Simulation summary

Calculations on Pb2HfTiO6 in Cm with PBEsol yield a longitudinal speed of sound in a polycrystal of 4.585 km/s, a transverse speed of sound in a polycrystal of 2.382 km/s and an elastic Debye temperature of 329.5 K.
With r2SCAN+SOC, we obtain for CaCd3O4 in Pm-3m a theoretical band gap of 0.42 eV.